{"compound": "Ba2Au6Tl3In3", "space_group": "Pm", "method": "TM", "remark": "doubtful: it includes the strain energy of another functional's geometry", "energy of mixing from BaAu3In3 and BaAu3Tl3 in the Pmmn structure [meV/atom]": 3.856}